Computed values

At the r2SCAN+rVV10 level, Zn2GeSe4 in I-4 shows a bulk modulus of 48 GPa.
At the DFT (r2SCAN) level, a (01-18)-oriented C2NbTa2 surface in No. 166 shows a workfunction of 3.60 eV.